Simulation summary

formula & symmetry & case & functional & surface formation energy [J m⁻²] \\
\hline
Zr2N2O & C2/m & (001) surface, 13.4 Å film & DFT (r2SCAN) & 2.64 \\